PBEsol gives monoclinic Pd3Cu2AuPt2 (C2/m, #12) (remark: doubtful) a mixing energy relative to Pt2AuCu5 and Pt2AuPd5 in the I4/mmm structure of -2.109 meV/atom.